La7Ni2S2 (Imm2) by DFT (r2SCAN) -> magnetic moment 0.00 μB per atom
CeNiBeP2 (I-4m2) by DFT (r2SCAN) -> magnetic moment 0.17 μB per atom